Relaxed structures from a DFT study of interstitial H near the interface of SiO2 on the polar faces of 4H-SiC (model 3)

They can include metastable forms and reference structures, such as a clean host or a free molecule. Learned potentials proposed many of the starting structures, and made any amorphous part.

A periodic cell (C182H17O124Si238, charge -1), relaxed in HSE06:
561
Lattice="10.6704 11.089 0 -11.524 11.089 0 -0.2774 0.1456 26.3739" pbc="T T T"
C 4.126 4.503 0.587
C 3.27 7.5 0.59
C 3.684 15.566 0.624
C 2.85 18.55 0.59
C 1.955 2.178 0.744
C -0.968 3.011 0.735
C 1.155 5.221 0.747
C -5.591 9.626 0.692
C 5.501 9.658 0.685
C -3.5 11.866 0.688
C 7.61 11.876 0.663
C -6.497 12.609 0.706
C 4.596 12.613 0.722
C -1.399 14.096 0.749
C 6.701 14.844 0.696
C -4.383 14.85 0.682
C -1.803 5.964 0.793
C -4.791 6.696 0.78
C 6.313 6.715 0.768
C 0.33 8.172 0.8
C -2.587 8.974 0.818
C 8.511 8.959 0.842
C -8.685 10.403 0.834
C 2.4 10.416 0.839
C -11.488 11.136 0.751
C -0.398 11.143 0.762
C 1.524 13.271 0.769
C 0.721 16.303 0.762
C -2.23 17.05 0.82
C -0.095 19.254 0.804
Si -7.811 13.845 1.224
Si 0.727 3.497 1.338
Si -2.252 4.239 1.326
Si 2.868 5.749 1.255
Si -6.09 7.925 1.316
Si 5.006 7.949 1.297
Si -6.91 10.876 1.284
Si 4.178 10.886 1.295
Si -1.761 12.348 1.288
Si 9.344 12.351 1.277
Si -4.79 13.113 1.315
Si 6.309 13.107 1.318
Si 3.281 13.832 1.261
Si -2.677 15.326 1.339
Si -5.675 16.072 1.298
Si 5.413 16.059 1.318
Si 2.435 16.815 1.277
Si -0.106 6.455 1.37
Si -3.072 7.198 1.351
Si 2.025 8.662 1.38
Si -0.872 9.443 1.413
Si -3.925 10.171 1.377
Si 7.175 10.181 1.361
Si 0.293 14.582 1.357
Si -0.535 17.54 1.385
Si -3.498 18.285 1.377
Si 1.605 19.737 1.371
Si -1.297 20.529 1.419
Si -9.898 11.628 1.621
Si 1.189 11.632 1.633
C 0.747 3.497 3.23
C -2.244 4.235 3.219
C 2.885 5.732 3.172
C -3.082 7.213 3.236
C -6.092 7.934 3.209
C 5.008 7.943 3.198
C -3.933 10.157 3.247
C 7.167 10.16 3.238
C -6.929 10.884 3.199
C 4.163 10.886 3.208
C -1.799 12.362 3.21
C 9.303 12.362 3.201
C -4.799 13.109 3.204
C 6.3 13.105 3.205
C 3.291 13.845 3.182
C -7.803 13.852 3.157
C 0.316 14.586 3.245
C -2.673 15.322 3.23
C -5.666 16.068 3.192
C 5.427 16.063 3.205
C 2.455 16.814 3.187
C -0.099 6.458 3.253
C 2.037 8.668 3.266
C -0.923 9.424 3.289
C -0.526 17.546 3.265
C -3.511 18.299 3.253
C 1.614 19.75 3.261
C -1.346 20.513 3.293
C -9.91 11.63 3.411
C 1.183 11.63 3.423
Si 2.459 4.003 3.822
Si -3.524 5.472 3.839
Si 4.583 6.217 3.827
Si -5.225 11.385 3.848
Si 5.873 11.382 3.849
Si -3.088 13.595 3.844
Si 8.012 13.595 3.837
Si -6.09 14.345 3.816
Si 5.008 14.339 3.826
Si 2.028 15.087 3.839
Si -3.952 16.56 3.847
Si 4.153 17.299 3.839
Si 0.311 1.792 3.904
Si -0.533 4.735 3.859
Si 1.61 6.943 3.868
Si -1.373 7.694 3.88
Si -4.377 8.427 3.852
Si 6.72 8.432 3.852
Si -7.356 9.166 3.864
Si 3.741 9.167 3.864
Si -2.22 10.649 3.878
Si 8.878 10.651 3.874
Si -8.179 12.138 3.88
Si 2.913 12.133 3.895
Si -0.121 12.88 3.915
Si -0.963 15.823 3.872
Si 1.183 18.031 3.877
Si -1.8 18.784 3.889
Si 0.343 20.973 3.946
Si 0.764 9.884 3.95
C 2.463 4.002 5.726
C -3.52 5.475 5.733
C 4.587 6.218 5.725
C -4.377 8.427 5.744
C 6.721 8.429 5.745
C -5.224 11.383 5.741
C 5.874 11.381 5.74
C -3.088 13.601 5.74
C 8.011 13.6 5.734
C -6.082 14.346 5.717
C 5.015 14.342 5.722
C 2.034 15.089 5.739
C -3.948 16.563 5.741
C 4.158 17.304 5.732
C 0.321 1.788 5.783
C -0.525 4.739 5.751
C 1.612 6.951 5.76
C -1.378 7.695 5.769
C -7.359 9.173 5.757
C 3.739 9.173 5.758
C 0.759 9.901 5.821
C -2.229 10.647 5.768
C 8.869 10.647 5.765
C -8.194 12.136 5.767
C 2.901 12.133 5.777
C -0.109 12.877 5.792
C -0.954 15.829 5.763
C 1.184 18.04 5.767
C -1.805 18.785 5.777
C 0.335 20.99 5.819
Si -4.801 13.112 6.35
Si 6.298 13.108 6.348
Si -5.66 16.074 6.349
Si 5.438 16.072 6.347
Si 0.76 3.515 6.38
Si -2.232 4.243 6.353
Si 2.889 5.722 6.371
Si -0.094 6.465 6.384
Si -3.089 7.2 6.365
Si -6.084 7.935 6.371
Si 5.014 7.936 6.371
Si 2.041 8.669 6.41
Si -0.954 9.414 6.414
Si -3.941 10.148 6.37
Si 7.157 10.148 6.372
Si -6.926 10.895 6.38
Si 4.173 10.892 6.383
Si -9.912 11.643 6.401
Si 1.183 11.642 6.407
Si -1.812 12.373 6.387
Si 9.287 12.373 6.381
Si -7.782 13.865 6.365
Si 3.314 13.862 6.371
Si 0.329 14.603 6.39
Si -2.662 15.332 6.363
Si 2.46 16.81 6.378
Si -0.522 17.555 6.393
Si -3.517 18.29 6.371
Si 1.615 19.758 6.412
Si -1.38 20.505 6.415
C -2.224 4.249 8.232
C -3.082 7.205 8.246
C -4.802 13.111 8.231
C 6.297 13.106 8.227
C -7.788 13.864 8.245
C 3.307 13.863 8.248
C -2.653 15.339 8.242
C -5.662 16.077 8.234
C 5.436 16.076 8.229
C 0.765 3.515 8.266
C 2.884 5.726 8.26
C -0.088 6.477 8.271
C -6.087 7.935 8.256
C 5.012 7.935 8.258
C 2.036 8.677 8.296
C -0.951 9.421 8.301
C -3.939 10.142 8.255
C 7.16 10.142 8.258
C -6.933 10.893 8.26
C 4.166 10.893 8.262
C -9.917 11.645 8.294
C 1.178 11.646 8.297
C -1.807 12.37 8.26
C 9.292 12.369 8.254
C 0.335 14.605 8.276
C 2.456 16.815 8.265
C -0.516 17.567 8.281
C -3.509 18.294 8.254
C 1.61 19.765 8.299
C -1.377 20.511 8.304
Si -3.941 3.753 8.824
Si -4.37 14.846 8.838
Si -0.106 0.06 8.931
Si 2.044 2.285 8.913
Si -0.947 3.004 8.867
Si 4.154 4.493 8.886
Si 1.181 5.242 8.907
Si -1.795 5.982 8.873
Si -4.787 6.713 8.861
Si 6.309 6.714 8.87
Si 3.309 7.441 8.918
Si 0.331 8.196 8.944
Si -2.652 8.917 8.918
Si -5.651 9.658 8.88
Si 5.448 9.659 8.885
Si -8.637 10.404 8.914
Si 2.461 10.406 8.913
Si -0.534 11.148 8.931
Si -3.515 11.873 8.861
Si 7.586 11.872 8.862
Si -6.519 12.628 8.866
Si 4.579 12.627 8.868
Si 1.615 13.374 8.918
Si -1.377 14.094 8.877
Si 3.726 15.58 8.884
Si 0.754 16.331 8.914
Si -2.224 17.071 8.883
Si 2.881 18.529 8.921
Si -0.096 19.288 8.948
Si -3.079 20.007 8.924
C -0.945 2.995 10.741
C -3.939 3.757 10.68
C -4.778 6.719 10.734
C -3.52 11.863 10.73
C 7.581 11.862 10.733
C -6.527 12.627 10.745
C 4.569 12.63 10.746
C -4.367 14.853 10.701
C -5.205 17.81 10.745
C -0.111 0.071 10.839
C 4.144 4.497 10.777
C 1.175 5.247 10.802
C -1.777 5.989 10.753
C 3.301 7.44 10.821
C -2.64 8.908 10.828
C -5.652 9.652 10.762
C 5.446 9.656 10.768
C -8.638 10.41 10.806
C 2.459 10.417 10.8
C -0.54 11.158 10.838
C -9.475 13.381 10.816
C 1.619 13.385 10.821
C -1.377 14.086 10.753
C 3.717 15.583 10.772
C 0.749 16.337 10.81
C -2.205 17.078 10.766
C 2.873 18.526 10.827
C -3.067 19.999 10.836
C 0.338 8.212 10.861
C -0.089 19.305 10.866
Si -2.22 4.25 11.282
Si -5.223 4.989 11.291
Si -4.802 13.116 11.277
Si 6.296 13.115 11.272
Si -2.645 15.342 11.308
Si -5.656 16.086 11.315
Si 0.742 3.52 11.399
Si -3.073 7.162 11.427
Si -6.072 7.921 11.382
Si 5.023 7.925 11.389
Si -3.941 10.142 11.381
Si 7.156 10.145 11.392
Si -6.92 10.896 11.383
Si 4.175 10.901 11.388
Si -9.913 11.654 11.433
Si 1.181 11.656 11.432
Si -1.857 12.386 11.426
Si 9.245 12.39 11.428
Si 0.311 14.612 11.409
Si -3.501 18.254 11.438
Si 2.867 5.714 11.468
Si -0.087 6.48 11.466
Si -9.045 8.703 11.489
Si 2.053 8.71 11.478
Si -0.945 9.441 11.513
Si -7.759 13.873 11.458
Si 3.335 13.875 11.463
Si 2.446 16.796 11.472
Si -0.513 17.574 11.464
Si -1.373 20.535 11.518
C -2.198 4.261 13.089
C -5.242 4.998 13.101
C -4.807 13.098 13.084
C 6.292 13.097 13.077
C -2.62 15.356 13.128
C -5.681 16.101 13.136
C 0.718 3.526 13.273
C -3.07 7.114 13.346
C -6.067 7.888 13.252
C 5.027 7.895 13.258
C -3.952 10.117 13.252
C 7.144 10.123 13.268
C -6.896 10.892 13.262
C 4.198 10.905 13.268
C -9.909 11.687 13.312
C 1.181 11.696 13.307
C -1.914 12.401 13.349
C 0.28 14.621 13.285
C 2.851 5.7 13.411
C -0.066 6.488 13.393
C -9.011 8.733 13.421
C 2.088 8.751 13.388
C 9.193 12.408 13.358
C -7.721 13.88 13.425
C 3.371 13.886 13.434
C 2.439 16.776 13.429
C -0.487 17.589 13.382
C -3.496 18.207 13.361
C -0.937 9.468 13.47
C -1.365 20.564 13.478
Si 0.255 1.811 13.841
Si -2.815 2.674 13.84
Si -4.354 8.358 13.828
Si 6.738 8.361 13.845
Si -5.19 11.433 13.768
Si 5.905 11.443 13.779
Si -0.186 12.897 13.834
Si -0.597 4.744 13.867
Si -3.558 5.271 13.852
Si 4.603 6.164 13.875
Si -7.234 9.171 13.95
Si 3.859 9.183 13.949
Si -8.154 12.122 13.903
Si 2.935 12.13 13.908
Si -3.243 13.756 13.851
Si -5.876 14.403 13.878
Si 5.225 14.403 13.87
Si -1.013 15.861 13.887
Si -3.991 16.367 13.877
Si 4.21 17.235 13.852
Si 2.403 3.935 14.007
Si 1.649 7.04 14.031
Si -1.386 7.689 14.009
Si -2.313 10.667 13.989
Si 8.782 10.68 14.003
Si 1.963 15.012 14.032
Si 1.228 18.097 14.031
Si -1.809 18.786 14.011
Si -10.282 10.007 14.062
Si 0.818 10.01 14.057
C -3.934 3.746 15.076
C -4.365 14.83 15.095
O -5.047 11.659 15.381
O 6.06 11.698 15.39
O -0.335 12.971 15.443
O 0.159 1.886 15.454
O -0.991 4.648 15.465
O -6.234 5.938 15.46
O 4.702 5.988 15.496
H -1.424 7.657 15.489
O 6.705 8.245 15.466
O -4.388 8.253 15.451
O -8.073 11.919 15.521
O 2.997 11.963 15.525
O -1.324 15.928 15.515
H -1.826 18.755 15.492
O 2.13 3.645 15.634
O 1.814 7.382 15.623
O -6.859 9.152 15.577
O 4.258 9.191 15.567
O -2.629 10.673 15.621
O 8.473 10.712 15.637
O -10.066 10.257 15.704
O 1.032 10.274 15.689
O 1.625 14.73 15.659
O 1.353 18.301 15.666
H -3.917 3.748 16.16
H -4.367 14.821 16.18
Si -3.969 11.097 16.449
Si 1.108 2.673 16.498
Si -5.541 8.745 16.474
Si 5.555 8.769 16.484
Si 7.131 11.139 16.469
Si 0.598 13.736 16.511
Si -9.097 11.258 16.584
Si 1.998 11.262 16.593
Si -0.602 4.834 17.029
O 0.423 6.015 17.109
Si 4.522 6.147 17.093
Si -1.006 15.973 17.1
Si 4.293 17.135 17.058
Si 1.657 6.994 17.211
Si 1.444 17.848 17.218
O -4.795 9.948 17.259
O 6.322 9.969 17.256
O 1.287 12.539 17.323
O -9.75 12.554 17.32
O 0.176 3.496 17.507
O -5.889 7.537 17.483
O 5.192 7.573 17.499
O -3.578 12.255 17.481
O 7.515 12.291 17.52
O -0.411 14.524 17.499
O 0.165 16.969 17.478
O 2.757 16.963 17.467
O 2.999 6.151 17.574
O -8.376 10.526 17.817
O 2.79 10.543 17.771
O -6.262 15.986 17.782
O 5.101 15.964 17.794
O -1.809 5.198 18.021
O -2.186 16.574 18.038
O 1.406 8.107 18.318
O 1.405 18.929 18.418
O -4.596 14.281 18.816
Si -3.962 12.803 18.93
Si 7.193 12.772 19.014
O 6.602 14.272 19.034
Si -5.897 15.193 19.129
Si 5.302 15.213 19.212
Si -8.528 10.533 19.431
Si 2.735 10.486 19.401
O -1.006 18.72 19.442
Si -1.534 5.908 19.485
O -0.365 6.936 19.528
Si -1.895 17.348 19.462
O -7.105 14.233 19.6
O 4.038 14.311 19.633
O -5.014 11.822 19.686
O 6.134 11.766 19.722
Si 0.495 19.29 19.722
Si 0.543 8.391 19.791
H -0.72 9.168 19.831
O 4.057 9.586 19.756
O -9.942 9.811 19.836
O -2.599 12.852 19.803
O -2.956 6.584 19.889
O -7.271 9.629 19.928
O 8.568 12.741 19.876
O 1.426 9.866 20.01
O 2.847 12.011 19.995
O -3.344 17.74 20.034
O -8.508 12.024 20.079
O -5.548 16.267 20.278
O -5.159 5.243 20.354
O -1.098 16.259 20.374
O -1.127 4.66 20.457
O -5.185 7.902 20.478
O 5.902 7.807 20.649
Si -4.309 6.564 20.737
Si -7.727 13.281 20.757
Si 3.479 13.271 20.751
Si -4.748 17.56 20.809
Si -6.299 8.942 21.022
Si 4.768 8.907 21.026
O 0.97 18.693 21.164
O 1.142 7.77 21.274
Si -5.277 11.724 21.293
Si 5.84 11.658 21.324
Si -2.53 12.867 21.41
Si 8.641 12.598 21.477
O -5.514 10.183 21.731
O -6.551 12.634 21.668
O 4.669 12.7 21.697
O 2.502 14.101 21.742
O -8.614 14.209 21.725
O 5.519 10.146 21.784
Si -1.15 15.613 21.849
O 9.651 11.428 21.942
O -2.153 14.351 21.892
Si -0.835 4.253 21.971
O -7.245 8.103 22.025
O 3.692 8.194 21.977
O -1.459 11.828 22.017
O 7.181 12.185 22.046
O -3.977 12.393 21.988
O 2.678 5.796 22.081
O 2.392 16.753 22.083
O -1.553 2.838 22.219
O -3.935 6.437 22.311
Si 2.314 7.386 22.266
Si 2.085 18.333 22.282
O 0.283 15.21 22.434
O -4.4 17.249 22.364
O 0.683 4.139 22.473
Si 2.276 4.326 22.599
Si 1.887 15.307 22.608
O -1.801 16.729 22.813
O -1.544 5.319 22.933
O -2.389 9.713 23.289
O -2.638 20.477 23.322
Si -2.877 6.012 23.44
Si 9.518 10.873 23.444
Si -3.256 16.946 23.445
Si -1.631 11.134 23.455
O 1.983 7.662 23.886
O 1.644 18.635 23.851
O -11.216 11.016 24.122
O -0.163 11.094 24.128
O 2.765 4.23 24.166
O -2.331 7.312 24.216
O 2.273 15.247 24.199
Si -2.996 8.741 24.424
O 8.544 11.701 24.426
O -3.583 15.731 24.437
O -3.1 18.198 24.429
O 6.441 8.75 24.515
O -2.53 12.006 24.478
Si -3.483 19.734 24.476
O -3.569 5.112 24.569
O -4.593 8.537 24.582
O -6.167 15.391 24.599
O -7.088 9.031 24.694
O 3.939 9.169 24.698
O -5.091 11 24.67
O 5.859 11.23 24.718
O -4.623 13.419 24.727
O 6.947 13.603 24.676
O 4.802 15.024 24.673
O 4.069 6.471 24.765
O 3.686 17.414 24.777
Si 3.146 7.783 25.038
Si 3.941 4.886 25.084
Si -7.89 7.66 25.051
Si 3.484 15.833 25.122
Si -5.675 9.596 25.218
Si 5.35 9.757 25.197
Si -3.969 12.05 25.212
Si 7.174 12.095 25.174
Si -4.753 14.93 25.198
Si 6.32 14.967 25.22
Si -10.701 11.478 25.568
Si 0.381 11.501 25.579
O 1.359 1.961 25.72
O 0.931 13.066 25.744
O -2.529 9.415 25.812
O -9.349 10.553 25.802
O 1.724 10.565 25.807
O -2.935 20.393 25.833
H -1.214 3.182 26.012
H 0.819 5.36 26.023
H 6.062 6.87 26.047
H -6.757 12.734 25.982
H 4.318 12.743 25.998
H -1.643 14.271 26.026
H 0.388 16.439 26.038
H -2.049 6.132 26.077
H -5.046 6.834 26.061
H 0.056 8.331 26.077
H -2.484 17.215 26.106
H -0.379 19.41 26.082
